Simulation summary

Within DFT (PBEsol), a (001) film of Ni4ZnO5 (about 7 Å thick ({110} on the underlying cubic axes), with Co for the outermost Ni) is found to have a magnetic moment per atom of 0.76 μB/atom.